formula; symmetry; system; method; remark; result
Ag in place of one Cu atom 3.7 Å below the Cu(110) surface; -; -; rev-vdW-DF2; this method missed its lab check on pure metals; E_sub (Ag replacing Cu, solid Ag and Cu as references) 0.41 eV
gas-phase reaction LaEt3 → LaEt2 + Et; -; -; a collision-limit estimate on r2SCAN-D4//PBE0-D3(BJ); not checked against measurements; "log10 of the upper-bound first-order rate constant (s⁻¹) in the high-pressure limit at 200 °C -6.7; log10 of the upper-bound first-order rate constant (s⁻¹) in the high-pressure limit at 300 °C -2.0; log10 of the upper-bound first-order rate constant (s⁻¹) in the high-pressure limit at 400 °C 1.3"
the reaction CH2OH* → CHOH* + H* on Si-terminated tetragonal WSi2(112); -; -; optB88-vdW//rev-vdW-DF2; the same calculation in rev-vdW-DF2 missed its lab check; E_a from the adsorbed reactant 1.62 eV
NH₂/NH-terminated β-Si₃N₄(0001) (6.0 NH₂ nm⁻², 6.0 NH nm⁻²); -; reaction N-H* + SiMe3(NMe2) → N-SiMe2(NMe2)* + CH4 (first ligand exchange), 1.50 nm² cell; HSE06-D3(BJ)//r2SCAN+rVV10; r2SCAN+rVV10 missed its lab check on barriers; "transition-state energy relative to the adsorbed state 2.44 eV; ΔE‡ measured from the infinitely separated reactants 1.82 eV; energy barrier of the reverse surface reaction, from adsorbed products 3.05 eV; ΔE‡_overall, largest rise from any state to a subsequent one, desorption step included 2.44 eV"
gaseous Mo(NtBu)2(NH2)2; -; name: diamidobis(tert-butylimido)molybdenum; binary-encounter-Bethe (BEB) theory on Hartree-Fock orbitals with an ωB97M-V threshold; "not checked against measurements; Hartree-Fock's electronic state may differ from DFT's"; "rate coefficient for ionization by electron impact (Maxwell–Boltzmann distribution, k_BT_e = 2 eV) 8.4e-16 m³/s; rate coefficient for ionization by electron impact (Maxwell–Boltzmann distribution, k_BT_e = 3 eV) 6.4e-15 m³/s; rate coefficient for ionization by electron impact (Maxwell–Boltzmann distribution, k_BT_e = 5 eV) 4.2e-14 m³/s; rate coefficient for ionization by electron impact (Maxwell–Boltzmann distribution, k_BT_e = 10 eV) 2.2e-13 m³/s"
the gas-phase reaction AlH2(CH3O) → AlH(CH3O) + H; -; -; r2SCAN-D4//PBE0-D3(BJ); not checked against measurements; heat of reaction, ΔH, at 298 K 335.8 kJ mol⁻¹
α-quartz SiO2; P3221; interstitial H next to interstitial H, charge -1, spin 1/2, about C2 symmetry, nucleus: O with 2 Si at 1.60 to 1.63 Å, 2.78 Å from the atom with the most spin, mean of 2 alike; HSE06; this charge is never the stable one; "smallest-magnitude principal value of the ¹⁷O hyperfine tensor -0.72 MHz; ¹⁷O HFC principal value A_ii (second largest in magnitude) -0.82 MHz; ¹⁷O principal hyperfine coupling constant (largest in magnitude) -4.53 MHz; core correction A_1c to the ¹⁷O Fermi-contact hyperfine coupling 0.82 MHz"
non-crystalline In–Ga–Zn oxide with [In]:[Ga]:[Zn] = 1:3:2; -; O atom (bonded to 2 Ga and 1 Zn at 1.82 to 2.04 Å), defect-free, quenched sample 2; r2SCAN; "such values missed their lab check; a learned potential made the glass"; "NQCC C_Q for ¹⁷O 5.96 MHz; quadrupolar asymmetry 0.43"
isolated neutral Mn–Tc atom pair; -; lowest electronic state found, relative to the separate atoms; scalar-relativistic ωB97M-V; not checked against measurements; "interatomic potential at 1.2 Å 32.88 eV; interatomic potential at 1.3 Å 18.13 eV; interatomic potential at 1.4 Å 9.715 eV; interatomic potential at 1.5 Å 5.196 eV; interatomic potential at 1.6 Å 2.996 eV; interatomic potential at 1.8 Å 1.506 eV"
wurtzite Al₀.₈₃Sc₀.₁₇N with charge-compensating vacancies on 2.08% of cation sites and 2.08% of N sites; -; stress-free, one quasi-random Al39Sc8N47 cell; HSE06 on r2SCAN+rVV10 geometries; this method missed its lab check; calculated bandgap (counting any defect levels) 2.06 eV
CH2CCH adsorbed on Mo(321); -; -; rev-vdW-DF2; -; "adsorbate net charge from Bader charge analysis -1.43 e; work function change upon adsorption at one adsorbate per 1.11 nm² -0.17 eV; ω_max of the adsorbate (harmonic) 2947 1/cm"
wurtzite Al₀.₆₇Sc₀.₃₃N alloyed with B at 8.33% of the cation sites; -; (0001) film at -1% biaxial strain, one quasi-random Al28Sc16B4N48 cell; r2SCAN+rVV10; -; "average Bader charge of Al 2.50 e; average Bader charge of Sc 1.89 e; average Bader charge of B 2.25 e; average Bader charge of N -2.27 e"
initially clean MgO(100) with 2.8 adsorbed HBr molecules per nm²; -; 1.41 nm² cell; r2SCAN+rVV10; a rebuilt layer, which a real surface needn't reach; "Bader charge before modification (mean), lifted surface Mg bonded to 4 added Br 1.74 e; final mean Bader charge on lifted surface Mg with 4 bonds to added Br 1.71 e; average length of the intact Mg–O back bonds before surface modification (lifted surface Mg bonded to 4 added Br) 2.098 Å; mean d(Mg–O) of intact back bonds after modification (lifted surface Mg bearing 4 added Br) 2.037 Å"
a free-standing (100) film of 6 cation layers cut from monoclinic (P21/c) ZrO2; -; with 1 HF taken up on each face per 28 Å² cell; r2SCAN+rVV10; not checked against measurements; "mean cation–OH bond distance for 2-fold coordinated OH at the surface 2.12 Å; avg. OH Bader charge (at the surface, bound to 2 cations) -0.65 e"
gas-phase reaction SiI3OC(CH3)(CHC(CH3)(O)) → CH3CCC(CH3)O + SiI3OH; -; -; rev-vdW-DF2//PBE0-D3(BJ); the same calculation in ωB97M-V missed its lab check on main-group barriers; transition-state enthalpy relative to reactants at 298 K, one step 284.0 kJ mol⁻¹
Si(111), with one F on each top Si atom; -; "etch step (*Si)2SiF2 → the surface without it + SiF2(g) (SiF2 leaving; once the site has reacted with 1 F2), 1.15 nm² cell"; r2SCAN+rVV10; an adsorbed atom starts beneath the surface; ZPE correction to E_a -0.09 eV